{"compound": "Ca6MoO8", "space_group": "Fm-3m", "system": "(001) surface", "method": "r2SCAN+U", "remark": "with the H2O split", "adsorption energy of H2O on a metal or metalloid ion [eV]": -1.02, "adsorption energy of H2O on a metal or metalloid ion less that of NH3 [eV]": -0.32}
{"compound": "monoclinic AlNbO4 (001)", "method": "r²SCAN", "remark": "with the H2O split", "adsorption energy of H2O on a metal or metalloid ion [eV]": -1.15, "adsorption energy of H2O on a metal or metalloid ion less that of NH3 [eV]": -0.12}
{"compound": "Ba2InOsO6", "space_group": "Fm-3m", "system": "(111) surface", "method": "r²SCAN", "adsorption energy of H2O on a metal or metalloid ion [eV]": -0.69, "adsorption energy of CO on a metal or metalloid ion [eV]": -0.23, "adsorption energy of CO on a metal or metalloid ion less that of H2O [eV]": 0.46}
{"compound": "NbMo2O6", "space_group": "P42nm", "system": "(110) surface", "method": "r2SCAN+U", "remark": "with the H2O split", "adsorption energy of H2O on a metal or metalloid ion [eV]": -1.54, "adsorption energy of H2O on a metal or metalloid ion less that of NH3 [eV]": 0.06}
{"compound": "hexagonal SrNiO3", "space_group": "P63/mmc", "system": "(10-10) surface", "method": "r2SCAN+U", "adsorption energy of H2O on a metal or metalloid ion [eV]": -0.94, "adsorption energy of NH3 on a metal or metalloid ion [eV]": -0.71, "adsorption energy of H2O on a metal or metalloid ion less that of NH3 [eV]": -0.23}
{"compound": "wolframite-type MgMoO4 (010)", "method": "r2SCAN+U", "adsorption energy of H2O on a metal or metalloid ion [eV]": -0.89, "adsorption energy of CO on a metal or metalloid ion [eV]": -0.31, "adsorption energy of CO on a metal or metalloid ion less that of H2O [eV]": 0.58}
{"compound": "orthorhombic CaZrO3", "space_group": "Pnma", "system": "(010) surface, on: cation", "method": "r²SCAN", "remark": "with the H2O split", "adsorption energy of H2O on a metal or metalloid ion [eV]": -1.74, "adsorption energy of CO on a metal or metalloid ion less that of H2O [eV]": 1.32}
{"compound": "HfVO4", "space_group": "C2/m", "system": "(010) surface", "method": "r2SCAN+U", "adsorption energy of H2O on a metal or metalloid ion [eV]": -1.10, "adsorption energy of NH3 on a metal or metalloid ion [eV]": -1.21, "adsorption energy of H2O on a metal or metalloid ion less that of NH3 [eV]": 0.11}